r²SCAN+U run on NiAsO3 (P1, #1) finished: bulk modulus = 99 GPa
RPBE run on YMgZn (P-62m) finished: adsorption energy of H by RPBE = -0.78 eV
r²SCAN+rVV10 run on Mg3VIn8Sn4As16 (Cm, #8) finished: magnetic moment = 0.00 μB per atom
GGA-PBEsol run on intermetallic Cu2ZrSn (P63/mmc, #194), (10-11) surface finished: surface energy = 1.65 J/m²